Crystal, Symmetry, Theory, Remark, Result
Sn8S4SeTe3, C2/m, GAM, -, volume 31 Å³/atom
HfCuGa2, Cmcm, DFT (PBEsol), without LO-TO splitting, top optical phonon 258 cm-1